Calculated properties

formula	system	theory	remark	⁶⁷Zn NQCC (C_Q) [MHz]
InGaZnO4 (amorphous, low density, 5.24 g/cm³)	Zn atom (bonded to 3 O and 1 H; to 4 O without the defect; 1.71 Å from the defect) at an O vacancy holding two H (charge 0; as two H on metals; the missing O was bonded to 2 Ga and 1 Zn; nearest metals Zn at 1.7 Å, Ga at 2.0 Å, Ga at 2.7 Å, Zn at 2.8 Å and Zn at 3.5 Å)	LAK on r²SCAN geometries	such values missed their lab check; a learned potential made the glass; includes a lasting rearrangement of the glass; the sign means little, as η is near 1	-13.4